1. I4/mmm Ba2SnO4(001) on Pn-3m SiC2N4(100): r2SCAN+rVV10 with HSE06 band edges valence band lineup (film measured from the substrate) -0.0888 eV, conduction band lineup (film measured from the substrate) -1.23 eV
2. Fd-3m Gd<sub>2</sub>Sn<sub>2</sub>O<sub>7</sub>(110)/Cmc2<sub>1</sub> K<sub>2</sub>Se<sub>3</sub>(100) interface: r2SCAN+rVV10 with HSE06 band edges (remark: 4f levels left out) valence band lineup (film measured from the substrate) -1.77 eV, conduction band lineup (film measured from the substrate) 1.31 eV
3. F-43m ZnS(110)/Pnnm OsAs<sub>2</sub>(001) interface, fit 2: r2SCAN+rVV10 with HSE06 band edges valence band lineup (film measured from the substrate) -1.15 eV, conduction band lineup (film measured from the substrate) 0.996 eV
4. P2/c InNbO4(010) on I41/a BaWO4(101): r2SCAN+rVV10 with HSE06 band edges valence band lineup (film measured from the substrate) 0.147 eV, conduction band lineup (film measured from the substrate) -1.20 eV
5. Fm-3m BaTe(100)/Fm-3m NaF(100) interface, fit 2: r2SCAN+rVV10 with HSE06 band edges valence band lineup (film measured from the substrate) 4.99 eV, conduction band lineup (film measured from the substrate) -1.81 eV
6. Pmmn CrSBr(001)/F-43m TiCoSb(110) interface: r2SCAN+rVV10 with HSE06 band edges valence band lineup (film measured from the substrate) -0.908 eV, conduction band lineup (film measured from the substrate) -0.575 eV
7. LiCoO₂ (0001) [R-3m]/Si₂CN₄ (100) [Aea2]: r2SCAN+rVV10 with HSE06 band edges valence band lineup (film measured from the substrate) 1.66 eV, conduction band lineup (film measured from the substrate) 0.149 eV
8. P-4m2 AlGaAs2(001) [zincblende (100)] on Pbca PdS2(001): r2SCAN+rVV10 with HSE06 band edges valence band lineup (film measured from the substrate) 0.462 eV, conduction band lineup (film measured from the substrate) 1.31 eV
9. Fm-3m PbTe(100)/P-31m SrSb<sub>2</sub>O<sub>6</sub>(10-12) interface: r2SCAN+rVV10 with HSE06 band edges valence band lineup (film measured from the substrate) 3.28 eV, conduction band lineup (film measured from the substrate) -1.19 eV
10. P41212 MgAs4(100) on I-42d CuGaSe2(110): r2SCAN+rVV10 with HSE06 band edges valence band lineup (film measured from the substrate) 0.439 eV, conduction band lineup (film measured from the substrate) 0.478 eV
11. Im-3 IrP<sub>3</sub>(100)/Ibam SiS<sub>2</sub>(010) interface: r2SCAN+rVV10 with HSE06 band edges valence band lineup (film measured from the substrate) 1.97 eV, conduction band lineup (film measured from the substrate) -1.21 eV
12. Cmc2<sub>1</sub> Si<sub>2</sub>N<sub>2</sub>O(010)/P-4m2 HgCdTe<sub>2</sub>(001) [zincblende (100)] interface: r2SCAN+rVV10 with HSE06 band edges valence band lineup (film measured from the substrate) -1.51 eV, conduction band lineup (film measured from the substrate) 4.71 eV